DFT results

crystal & case & method & remark & ¹⁷O QCC (C_Q) [MHz] & quadrupolar asymmetry parameter η$_{Q}$ \\
\hline
low-density a-InGaZnO$_{4}$ (ρ = 5.24 g/cm³) & O atom (bonded to 1 In, 1 Ga and 1 Zn; 2.64 Å from the defect) at an O vacancy holding one H (charge -1; as H on metal; the missing O was bonded to 2 In, 1 Ga and 1 Zn; nearest metals Zn at 1.8 Å, Ga at 1.9 Å, In at 2.0 Å, In at 2.6 Å and In at 3.8 Å) & r²SCAN & such values missed their lab check; a learned potential made the glass; it may ionize in a larger cell; metals trap two of the electrons, and in HSE06 such forms are almost never as stable as charge +1 & 5.35 & 0.28 \\